Computed values

Crystal & Symmetry & Case & Theory & Remark & Result \\
\hline
Sn2MgCdO4 (tin magnesium cadmium oxide) & - & sheet & MACE-MPA-0+D3(BJ) (machine-learned potential) & doubtful: the cell and its end members may not have kept one structure & energy of mixing from SnCdO2 and SnMgO2 as such sheets -2.844 meV/atom \\
Ti2HfCN2 & Imm2 & (010) surface, 8.7 Å film & PBEsol & - & mean distance to the nearest neighbour 2.077 Å; distance between the film's outermost nuclei 6.611 Å; shortest distance between two atoms 1.989 Å \\
Sn3PtS2Se6 & - & sheet & r2SCAN & - & formation energy -0.43 eV/atom \\
ordered InP0.5Sb0.5(11-20) surface & #160 & 8.8-Å-thick slab & PBEsol & - & ionization potential 4.87 eV \\
GeSb2S2Te2 & #160 & sheet, thickness of 2 layers & HSE03 & doubtful & calculated smallest direct gap 0.692 eV \\
iron monoaluminide(110) surface & #221 & 4.1-Å-thick slab & PBE & - & surface energy 1.77 J/m2 \\
In6Ga2As7N & #6 & - & PBEsol & - & density 5.708 g/cm³; mean distance to the nearest neighbour 2.450 Å; lattice constant a 9.766 Å; lattice constant b 4.116 Å; lattice constant c 9.903 Å; β of the conventional cell 92.87 ° \\
Mg4PBr5 & #189 & - & PBE & - & volume 29.1 Å³/atom \\
HfSnSe4 (hafnium tin selenide) & - & sheet & r2SCAN & - & calculated band gap 0.00 eV \\
anatase titanium(IV) oxide & - & neutral oxygen vacancy, 30-atom supercell, O-rich conditions & PBEsol & - & formation energy 5.00 eV \\
HfZrNb2O8 & Pmm2 & - & PBEsol & - & density of states within about 0.4 eV of the Fermi level 0.481 states/eV per atom \\
ordered Mg0.625Zn0.375O & #2 & aluminum-for-zinc substitution (site 2 of 2), 1 in every 6 substituted & PBE & - & lattice constant a 3.046 Å; lattice constant b 6.742 Å; lattice constant c 8.071 Å; mean distance from the doped site to its 6 nearest neighbours 1.980 Å; change in volume per atom 0.879 % \\
β-PbO & Pbcm & sheet, 1 layer & PBE+D3(BJ) & - & electron affinity 2.03 eV \\
In4GaNAs4 & #44 & - & HSE06 & doubtful: the step to a band edge, which was taken from another method's bands, may not hold here & calculated band gap 0.00 eV \\
Cr5P4I4 & #156 & bromine-for-iodine substitution (3-fold site), 1 in every 8 substituted & PBEsol & - & density of states within about 0.4 eV of the Fermi level 0.337 states/eV per atom; spin polarisation near the Fermi level 30.21 %; net spin moment of the cell 25.07 μB; largest spin moment on one atom 2.488 μB \\
Li3BaGaTe4 & P-43m & neutral Li vacancy, 36-atom cell, from the pure elements & SevenNet-0 (machine-learned potential) & - & formation energy 0.21 eV \\
Y2AlSi2 (yttrium aluminum silicide) & #71 & (100) surface plane, 8.1-Å-thick slab & PBE & - & work function 3.62 eV \\
Al2BN3 & - & neutral B vacancy in a sheet, 24-atom cell & PBEsol & doubtful & work function 5.25 eV \\
ordered Hf0.75Zr0.25N & #221 & - & optB88-vdW & - & density of states within about 0.4 eV of the Fermi level 0.300 states/eV per atom \\
CoFe intermetallic & #11 & - & PBEsol & - & shortest distance between two atoms 2.403 Å \\
ordered WSe1.25Te0.75 & #156 & arsenic-for-tellurium substitution (site 2 of 3), 1 in every 9 substituted & PBE+D3(BJ) & - & substitution energy 0.63 eV \\
β-brass (CuZn) & #221 & (110) surface plane, 10.5-Å-thick slab & PET-OMAD-S (machine-learned potential) & - & surface energy 1.34 J/m2 \\
Li5GaN2Te & #123 & chlorine-for-tellurium substitution, 1 in every 4 substituted & PBE & - & calculated widest gap near the Fermi level 0.362 eV; calculated gap between filled and empty levels 0.000 eV \\
ordered Ta0.75Nb0.25S2 & #164 & - & rVV10 & - & density of states within about 0.4 eV of the Fermi level 0.506 states/eV per atom; shear modulus (Hill average) 29.86 GPa; Young's modulus (Hill average) 73.92 GPa; elastic constant C11 152.7 GPa; elastic constant C12 34.16 GPa; elastic constant C13 14.69 GPa \\